DFT results

Within r²SCAN, MnCoNiPb in F-43m, #216 is found to have a net magnetic moment of 1.50 μB/atom.